Simulation summary

| compound | case | theory | remark | result |
|---|---|---|---|---|
| the reaction SiHOC(CH3)(CHC(CH3)(O))* → SiOC(CH3)(CHC(CH3)(O))* + H* on Mo(111) | - | r2SCAN+rVV10//rev-vdW-DF2 | not checked against measurements | ΔEr (each adsorbed species calculated separately) -0.25 eV |
| organosilicate glass (SiCOH) with CH2 as a quarter of its bridges (modelled as Si32C16O48H32) | reaction Si-O + NH3 → Si-NH2 + H-O of one molecule with one Si-O bond, at one 1.64 Å bond picked as typical, with the attacked Si bonded to 2 O and 2 C, and the leaving O to 2 Si at an angle of 131° to the bond | r2SCAN on r2SCAN+rVV10 geometries | the same calculation in r2SCAN+rVV10 missed its lab check on reaction energies; the glass is a bond-switching model; other bonds change too | overall reaction energy from the free gas molecule and guest-free glass to the product (negative if downhill) 1.66 eV |
| reaction CuCl* + Al* → AlCl* + Cu* on Al-terminated θ-CuAl2(001) | - | optB88-vdW//rev-vdW-DF2 | this method puts whole depositions too far uphill; the surface itself rearranges | ΔEr (each adsorbed species calculated separately) 0.24 eV |
| the reaction CH3CH* → CH3C* + H* on Ru(0001) | - | optB88-vdW//rev-vdW-DF2 | not checked against measurements | ΔEr (each adsorbed species calculated separately) -0.72 eV |
| elementary step CCCCC* → CCCC* + C* on the Ru/Si-terminated (110) surface of RuSi in the CsCl structure | - | RPBE//rev-vdW-DF2 | not checked against measurements; the surface itself rearranges | ΔEr (each adsorbed species calculated separately) 0.70 eV |
| the reaction CH3CC* → CH2CC* + H* on Al/Ni-terminated NiAl(110) | - | r2SCAN+rVV10//rev-vdW-DF2 | not checked against measurements | ΔEr (each adsorbed species calculated separately) 0.42 eV |
| H loss from adsorbed CH₃C(CH₂)(CH₃)NH₂ to give CH₃C(CH₂)₂NH₂* and H* on β-Mo₂N(001) with Mo/N termination | - | optB88-vdW//rev-vdW-DF2 | not checked against measurements | ΔEr (each adsorbed species calculated separately) -0.25 eV |
| the reaction CCO* → C2* + O* on Co(0001) | - | RPBE//rev-vdW-DF2 | not checked against measurements | ΔEr (each adsorbed species calculated separately) 0.59 eV |
| the reaction Si3H8* + I* → SiH3SiH2SiH2* + HI* on Si-terminated TiSi(210) (axes b < c < a) | - | r2SCAN+rVV10//rev-vdW-DF2 | not checked against measurements; an adsorbate has partly split | ΔEr (each adsorbed species calculated separately) 0.83 eV |
| (0001)-oriented α-Al₂O₃ with a hydroxylated surface, 15.3 bridge-bonded OH per nm² | reaction O-H* + (O)2AlEt* → (O)3Al* + C2H6 (later ligand exchange; following O-H* + AlEt3 → O-AlEt2* + C2H6 and then O-H* + O-AlEt2* → (O)2AlEt* + C2H6; the grafted Al is bonded to one Al, two O and one OH of the surface), in-plane supercell area 1.37 nm² | RPBE//r2SCAN+rVV10 | not checked against measurements | ΔE to the non-interacting products (reaction energy) 1.32 eV; reaction energy including product desorption, at the best site found 0.99 eV |
| dissociation of SiHOCH(CH₂N(CH₃)₂)(CH₃)* into dmap* and SiH* on the Cu(111) surface | dmap: 1-dimethylamino-2-propoxide | optB88-vdW//rev-vdW-DF2 | not checked against measurements | ΔEr (each adsorbed species calculated separately) 0.75 eV |
| Al(CH₃)₂Cl₂* + TiCl₃* -> Ti(CH₃)Cl₃* + Al(CH₃)Cl₂* on γ-TiAl(110) with Al termination | - | RPBE//rev-vdW-DF2 | this method puts whole depositions too far uphill; may include the slab's own magnetism | ΔEr (each adsorbed species calculated separately) -0.25 eV |